Simulation summary

According to PET-MAD-S 1.6 (machine-learned potential), BeZnGe2As4 (space group I-4) has a bulk modulus B0 of 68 GPa.